Q: What does r²SCAN give for titanium disilicide (space group No. 153)?
A: The DOS within ~0.4 eV of E_F is 0.381 states/eV per atom.

Task: estimate the v2-sregTM result for ZrCrMo₅P₄ (space group No. 38).
Answer: DOS within ~0.4 eV of E_F 0.594 states/eV per atom, spin polarisation in the vicinity of the Fermi level 14.09 % and max. atomic spin moment m_s 1.954 μ_B

Q: What does r²SCAN give for Hf₆HgBiPb (space group No. 174)?
A: The DOS within ~0.4 eV of E_F is 0.571 states/eV per atom.

Task: estimate the OFR2 result for IrAl₂ (space group No. 157).
Answer: DOS within ~0.4 eV of E_F 0.251 states/eV per atom

Task: estimate the MGGAC result for Pd₃NiSi₄ (space group No. 6).
Answer: DOS within ~0.4 eV of E_F 0.278 states/eV per atom

Q: What does rev-vdW-DF2 give for Si substituting for Ge in SrPt4Ge12 (space group Im-3) (8.33% Si)?
A: The DOS within ~0.4 eV of E_F is 0.469 states/eV per atom.

Task: estimate the PBEsol result for a neutral Au vacancy in InAuCuBi (space group P3m1) (36-atom cell).
Answer: DOS within ~0.4 eV of E_F 0.382 states/eV per atom

Q: What does PBEsol give for a zinc substitutional on palladium (ZnPd) in Pd₂P (space group No. 225) (1 in 16)?
A: The DOS within ~0.4 eV of E_F is 0.587 states/eV per atom.

Task: estimate the PBEsol result for a neutral calcium antisite on the platinum site (CaPt) (4-fold site) in Ca₂Pt₃CuAl₄ (space group No. 115) (30-atom cell) (remark: doubtful: it relaxed to a cell whose proportions differ from the given one's by over 8%).
Answer: DOS within ~0.4 eV of E_F 0.499 states/eV per atom

Task: estimate the r²SCAN result for a gold substitutional on copper (AuCu) (site 2 of 4) in MnCu₆Ga (space group No. 38) (1 in 24).
Answer: DOS within ~0.4 eV of E_F 0.333 states/eV per atom, net μ_spin per cell 0.086 μ_B and max. atomic spin moment m_s 4.067 μ_B

Task: estimate the r2SCAN+rVV10 result for a neutral sulfur vacancy defect (VS) (site 5 of 9) in Ta₂W₃S₉Se (space group No. 160) (45-atom cell).
Answer: DOS within ~0.4 eV of E_F 0.231 states/eV per atom

Task: estimate the HSE06 result for Mg₃Ir₂CuIn₃ (space group No. 189).
Answer: DOS within ~0.4 eV of E_F 0.332 states/eV per atom